DFT results

compound & system & functional & remark & result \\
\hline
NH$_{2}$/NH-terminated β-Si$_{3}$N$_{4}$(0001) (6.0 NH$_{2}$ nm⁻², 6.0 NH nm⁻²) & band of the symmetric C-H stretch of CH3 bonded to Si (2 modes per cell) at the reacting site after the step N-H* + SiMe3Cl → N-SiMe2Cl* + CH4, slab model with a cell area of 1.5 nm² & PBEsol & the product may have lower forms & mean length of the stretching bonds 1.104 Å \\
reaction Ru(Me-amd)(CO)2* → Ru(CO)2* + Me-amd* on Ru(10-11) & Me-amd: N,N'-dimethylacetamidinate & rev-vdW-DF2 & this method puts whole depositions too far uphill & reaction energy (each species adsorbed separately) -0.47 eV \\